{"formula": "trigonal VPBr", "sg": "P3m1, no. 156", "case": "free-standing 2D crystal, 1L", "xc": "optB88-vdW", "remark": "doubtful: it includes the strain energy of another functional's geometry", "formation energy from the elements [eV/atom]": -0.48}